| Formula | Symmetry | Method | Real part ε1 of the complex permittivity for 633 nm light | ε2 at 633 nm |
|---|---|---|---|---|
| Ag₃InSn₄Sr₂ | P-4m2 | r2SCAN | 3.9 | 19 |
| CuRh₂Sc | P4/mmm | r2SCAN | 7.7 | 20 |
| inverse Heusler InMn₂Ni | - | r2SCAN | 3.1 | 13 |
| NbRu₄Sc₃ | I4/mmm | r2SCAN | 5.1 | 24 |